DFT results

With evGW0, we obtain for ZrSn3O8 (Pmn21) a calculated bandgap energy of 3.8 eV.
With HSE06+D3, we obtain for Re7InTe8Se8Cl32 (P1) an E_f of -0.6 eV atom⁻¹.
Calculations on CsCa2W2ReO12 (C2/c) with DFT-r2SCAN yield a net magnetization of 0.0 μ_B/atom.
With DFT-r2SCAN, we obtain for rosiaite-type lead metaantimonate a density ρ of 6.85 g/cm3, a formation energy ΔE_cp relative to the most competing phases of -82 meV per atom and a cohesive energy of 4.32 eV atom⁻¹.
With DD-r2SCANH with spin-orbit coupling, we obtain for Li2HfO3 (C2/c) a calculated bandgap energy of 7.3 eV.
Calculations on Al4In4NiMgF30 (P-1) with r2SCAN+rVV10 yield a cell volume per atom of 12 Å3/atom.
Calculations on TlYSe2 (I4/mcm) with HSE06+D3 yield an E_f of -1.3 eV atom⁻¹.
With band alignment in G0W0 (on r2SCAN's bands), we obtain for the (0001) surface of Sr3Na2O4 (R-3m) an IP (G0W0, most stable surface) of 4.04 eV and an E_vac − E_CBM (G_0W_0) of -1.52 eV.
With DFT-r2SCAN, we obtain for Fe2Pd6Cu (P-31m) a density ρ of 10.60 g/cm3, a cohesive energy of 4.29 eV atom⁻¹ and a DOS at E_F of 0.727 per eV per atom.
Calculations on silver tetrachlorogallate (P-42c) with GLLB-SC yield a calculated bandgap E_g from the GLLB-SC potential of 5.73 eV.
Calculations on ZnCu2O2 (P3121) with DFT-r2SCAN yield a cell volume per atom of 12 Å3/atom.
Calculations on GeSi2 (Cmcm) with DFT-r2SCAN yield a density ρ of 3.41 g/cm3, a formation energy ΔE_cp relative to the most competing phases of 19 meV per atom and a cohesive energy of 4.39 eV atom⁻¹.